DFT results

the gas-phase dissociative electron attachment e⁻ + AlCl2(OiPr) → AlCl2 + OiPr⁻ | PBE0-D3(BJ)//ωB97X-D3(BJ) (remark: not checked against measurements) | thermochemical threshold energy at 0 K 3.00 eV
InGaZnO4 (amorphous), O atom (bonded to 1 In, 1 Ga and 2 Zn; 3.96 Å from the defect) at an O vacancy holding one H (charge -1; as H on metal; the missing O was bonded to 3 In and 1 Ga; nearest metals In at 2.1 Å, In at 2.3 Å, Ga at 2.4 Å, In at 2.6 Å and Ga at 3.7 Å) | r²SCAN (remark: not checked against measurements; a learned potential made the glass; metals trap two of the electrons, and in HSE06 such forms are almost never as stable as charge +1; without the cell's charged background, about 0.2 eV higher per unit of positive charge; with the core hole its sign may differ) | initial-state O 1s binding-energy shift (relative to its element's mean in the defect-free film) -0.23 eV | initial-state O 1s binding-energy shift (relative to the same atom without the defect) 0.04 eV
α-quartz silicon dioxide, B–Ge defect pair (B_{Si}–Ge_{Si}), charge 0, spin 1/2, about C1 symmetry, nucleus: Si with 4 O at 1.61 Å, 4.26 Å from the atom with the most spin | r2SCAN on HSE06 geometries (remark: the isotropic part lacks core polarization) | isotropic ²⁹Si hyperfine coupling a -0.35 MHz | axial ²⁹Si hyperfine coupling b (A∥ = a + 2b) -0.28 MHz
gaseous TiF4(OH2), name: aquatetrafluorotitanium | ωB97M-V without VV10//ωB97X-D3(BJ) (remark: not checked against measurements) | mean static electronic polarizability 6.26 Å³
the reaction RhCp(CO)2* → Rh(cyclo[CCHCHCHCH])(CO)2* + H* on Rh(111) precovered with 1.3 (Cp) per nm², 1.57 nm² cell | optB88-vdW//rev-vdW-DF2 (remark: the same calculation in rev-vdW-DF2 missed its lab check on clean surfaces' barriers; the barrier may be too high, as the path starts above the reactants' lowest state; the clean surface's value is doubtful) | energy of the transition state less that on the clean surface, both relative to the gas 0.00 eV
β-silicon carbide, Cu on the C site (Cu_{C}) | HSE (remark: a further charge may be stable; a lower state may be missing; this method missed its lab check) | lowest stable charge 0.00 e
bare TiN(100), reaction [C2H3O2]* + Mo(cht)(CO)3 → [C2H3O2]Mo(cht)(CO)2* + CO (Mo(cht)(CO)3 = tricarbonyl(cycloheptatriene)molybdenum) at a full inhibitor layer of acetic acid (bound by AcOH → C2H3O2* + ½ H2; 5.6 per nm²), 1.78 nm² cell | rev-vdW-DF2//r2SCAN+rVV10 (remark: not checked against measurements; from a constrained structure, not a true saddle) | transition-state energy (relative to the separated reactants) 4.23 eV | activation barrier (from the adsorbed state) 4.72 eV
reaction Mo(C6H6)* → Mo* + C6H6* on Mo(110) precovered with 4.5 CN per nm², 1.12 nm² cell | rev-vdW-DF2 (remark: this method missed its lab check on clean surfaces' barriers; the layer rearranges into a higher form than its reference, and a lower one may exist; the clean surface was searched harder than the layer; only an estimate, as no saddle converged; it binds differently on the clean surface) | energy of the transition state less that on the clean surface, both relative to the gas 1.82 eV
gas-phase decomposition of the GeH3(SiH3)⁻ anion to SiH3⁻ and neutral GeH3 | ωB97M-V//ωB97X-D3(BJ) (remark: not checked against measurements; the ion is at best metastable) | dissociation energy at 0 K 1.23 eV
two-atom system of uncharged V and Zr in free space, lowest electronic state found, relative to the separate atoms | scalar-relativistic ωB97M-V (remark: not checked against measurements) | interaction energy (2 Å apart) -1.168 eV
ruthenium aluminide in Pm-3m, unsupported (110) film with a thickness of 1.9 nm, made, 9 atomic layers, with 7.9 N atoms/nm² adsorbed in an ordered layer on the top face, 300 K, current along [001] | r²SCAN (remark: not checked against measurements; for the clean film: magnetic here, unlike the bulk, perhaps spuriously; for the clean film: functionals differ widely on its moments) | ratio to the clean film's ballistic conductance (along the same crystal direction) 0.882
gaseous Co(SiH2Cl)(tmeda)Cl, tmeda: tetramethylethylenediamine | ωB97X-D3(BJ) | dipole moment 7.77 D